DFT results

Fe2Na3S4 in Pnma by r2SCAN shifted to the HSE06 gap → refractive index at long wavelengths 2.21, electronic permittivity 4.88, refractive index at 589 nm 2.39, birefringence at long wavelengths 0.296, birefringence at 589 nm 0.430, onset of direct absorption at 1 per μm 2.76 eV
Cr4HfZr in F222 by DFT (r2SCAN) → volume 16.2 Å³ per atom
BaYNiS3 in Cmcm by DFT (r2SCAN) → log moment slope with log volume 0.20, hydrostatic bulk modulus 57.4 GPa
SrRhAuGa2 in P4/nmm by DFT (r2SCAN) → states at the Fermi level 0.43 per eV per atom